First-principles data

r2SCAN predicts that a neutral Ge vacancy (site 5 of 6) in SnGe3 (space group P3m1) (32-atom cell) (remark: doubtful: a label or description may not fit the structure that was computed) has a mean outward shift of the defect site's first shell of neighbours of -0.590 Å and a largest shift of a host atom of 2.084 Å.